DFT results

[r²SCAN+rVV10] YBiZrO5 [R3m]: net magnetic moment μ = 0.00 Bohr magnetons per atom